Simulation summary

Task: estimate the r²SCAN result for tetragonal Mg2AgH (I-4m2, tetragonal).
Answer: net magnetic moment μ 0.00 Bohr magnetons per atom

Q: What does r2SCAN+D4 give for cubic LiGa(CN)4 (P-43m, cubic)?
A: The net magnetic moment μ is 0.00 Bohr magnetons per atom.

Q: What does rev-vdW-DF2 give for Sb2TeSe2 (P3m1)?
A: The net magnetic moment μ is 0.00 Bohr magnetons per atom.

Q: What does r2SCAN+rVV10 give for Li4ThGe2 (R-3m)?
A: The net magnetic moment μ is 0.00 Bohr magnetons per atom.

Task: estimate the r2SCAN+rVV10 result for NaLiBa4O2 (I422).
Answer: net magnetic moment μ 0.00 Bohr magnetons per atom

Q: What does r²SCAN give for tetragonal KAgF4 (I4/mcm, tetragonal)?
A: The net magnetic moment μ is 0.00 Bohr magnetons per atom.

Task: estimate the r²SCAN result for Pd4ZnAl3 (R3).
Answer: net magnetic moment μ 0.00 Bohr magnetons per atom

Task: estimate the r2SCAN+D4 result for AuAlS2 (Ibam).
Answer: net magnetic moment μ 0.00 Bohr magnetons per atom

Q: What does HSE06 give for BaGa2O4 (Cm)?
A: The net magnetic moment μ is 0.00 Bohr magnetons per atom.

Task: estimate the r2SCAN+U result for trigonal MnAs2O6 (P-31m, trigonal).
Answer: net magnetic moment μ 0.00 Bohr magnetons per atom

Q: What does PBE give for rhombohedral BiPdTe3 (R3m, rhombohedral)?
A: The net magnetic moment μ is 0.00 Bohr magnetons per atom.

Q: What does r²SCAN give for tetragonal MgSiP2 (P-4m2, tetragonal)?
A: The net magnetic moment μ is 0.00 Bohr magnetons per atom.

Q: What does r²SCAN give for hexagonal AgO (P6222, hexagonal)?
A: The net magnetic moment μ is 0.00 Bohr magnetons per atom.

Task: estimate the r2SCAN+rVV10 result for tetragonal K2SnI6 (I4/m, tetragonal).
Answer: net magnetic moment μ 0.00 Bohr magnetons per atom

Task: estimate the PBEsol result for trigonal RaAcIrPt (P3m1, trigonal).
Answer: net magnetic moment μ 0.00 Bohr magnetons per atom

Q: What does r2SCAN+rVV10 give for monoclinic PbZrF6 (P2/c, monoclinic)?
A: The net magnetic moment μ is 0.00 Bohr magnetons per atom.

Task: estimate the r2SCAN+rVV10 result for ThCr2Si2-type YIr2Si2.
Answer: net magnetic moment μ 0.00 Bohr magnetons per atom

Task: estimate the r2SCAN+rVV10 result for tetragonal BaMgGe (P4/nmm, tetragonal).
Answer: net magnetic moment μ 0.00 Bohr magnetons per atom

Q: What does r²SCAN give for orthorhombic NiCuZn (Pmm2, orthorhombic)?
A: The net magnetic moment μ is 0.00 Bohr magnetons per atom.

Q: What does r²SCAN give for cubic Li2AgBi (Fm-3m, cubic)?
A: The net magnetic moment μ is 0.00 Bohr magnetons per atom.

Task: estimate the r²SCAN result for orthorhombic KMgVO4 (Cmcm, orthorhombic).
Answer: net magnetic moment μ 0.00 Bohr magnetons per atom

Q: What does HSE06 give for cation-ordered rock-salt Li3NbO4?
A: The net magnetic moment μ is 0.00 Bohr magnetons per atom.

Task: estimate the r²SCAN result for hexagonal LiPdH3 (P6/mmm, hexagonal).
Answer: net magnetic moment μ 0.00 Bohr magnetons per atom

Q: What does r²SCAN give for cubic PaRuSn (F-43m, cubic) (remark: the magnetic order is undecided)?
A: The net magnetic moment μ is 0.21 Bohr magnetons per atom.

Task: estimate the r²SCAN result for trigonal BiGeSbO6 (P312, trigonal).
Answer: net magnetic moment μ 0.00 Bohr magnetons per atom

Q: What does r2SCAN+rVV10 give for rhombohedral KNbN2 (R-3m, rhombohedral)?
A: The net magnetic moment μ is 0.00 Bohr magnetons per atom.

Q: What does r²SCAN give for tetragonal RbFeZnAs2 (I-4m2, tetragonal)?
A: The net magnetic moment μ is 0.00 Bohr magnetons per atom.

Task: estimate the r2SCAN+D4 result for rhombohedral Bi2Po2Se (R-3m, rhombohedral).
Answer: net magnetic moment μ 0.00 Bohr magnetons per atom

Task: estimate the r2SCAN+rVV10 result for hexagonal SrZnOS (P63mc, hexagonal).
Answer: net magnetic moment μ 0.00 Bohr magnetons per atom

Q: What does r²SCAN give for PrMoC2 (Pnma) (remark: 4f moments left out)?
A: The net magnetic moment μ is 0.00 Bohr magnetons per atom.

Task: estimate the optB86b-vdW result for Ca2BrF2 (P4mm).
Answer: net magnetic moment μ 0.00 Bohr magnetons per atom

Q: What does r²SCAN give for tetragonal K2UO4 (I4/mmm, tetragonal)?
A: The net magnetic moment μ is 0.00 Bohr magnetons per atom.